{"formula": "SnZrSe2Te2", "sg": "Cm", "case": "-2.4% (100) biaxial strain", "xc": "LDA", "electronic DOS in a window of about ±0.2 eV centered on the Fermi energy [states/eV per atom]": 0.267}
{"formula": "intermetallic Mn2Pt5Co", "sg": "P3m1", "xc": "r²SCAN", "electronic DOS in a window of about ±0.2 eV centered on the Fermi energy [states/eV per atom]": 0.616, "spin polarization around the Fermi energy [%]": 13.63, "maximum spin magnetic moment on a single atom [μ_B]": 3.998}
{"formula": "intermetallic NiZn3", "sg": "I4/mmm", "xc": "rMS-RPBEl", "electronic DOS in a window of about ±0.2 eV centered on the Fermi energy [states/eV per atom]": 0.291, "⟨v_F⟩ [10⁵ m/s]": 8.012}
{"formula": "Zr3Ti2VCu2", "sg": "C2", "case": "on the lattice of Zr3Ti2VPd2", "xc": "PBEsol", "electronic DOS in a window of about ±0.2 eV centered on the Fermi energy [states/eV per atom]": 1.134, "spin polarization around the Fermi energy [%]": -7.01, "maximum spin magnetic moment on a single atom [μ_B]": 0.392}